Calculated properties

crystal & space group & case & method & energy of formation [eV] \\
\hline
PtCu2Al2 & P3m1 & neutral Pt vacancy, 30-atom cell, from the pure elements & PET-OMat-S (machine-learned potential) & 2.87 \\